Simulation summary

alpha-LiH2N (I-4); r2SCAN meta-GGA; mean electron mass 0.56 electron masses